crystal  space group  theory  atomic volume [A^3/atom]
Ag1 S1 Sb1 Se1  R3m, #160  r²SCAN+rVV10  26.4